Q: What does r2SCAN+rVV10 give for the (100) surface of CV3 (space group Pnma) (thickness t = 8.2 Å)?
A: The surface formation energy is 3.81 J m⁻².

Task: estimate the PBEsol+D3(BJ) result for ordered Ga0.75Al0.25Se0.75S0.25 (space group P63mc).
Answer: calculated largest gap near EF 1.211 eV and calculated E_LUMO − E_HOMO 1.211 eV

Task: estimate the GAM result for a Vac_Ta^0 center in ordered Ta0.125Nb0.875 (space group I4/mmm) (supercell size: 32 atoms).
Answer: density of states within about 0.4 eV of the Fermi energy 1.415 states/eV per atom

Task: estimate the BEEF-vdW result for a neutral Ni vacancy (site 3 of 3) in Ni3Zn (space group I4/mmm) (32-atom cell).
Answer: density of states within about 0.4 eV of the Fermi energy 1.123 states/eV per atom, spin polarisation near the Fermi level -34.05 %, total magnetization of the cell 7.137 μB and largest atomic spin magnetic moment 0.433 μB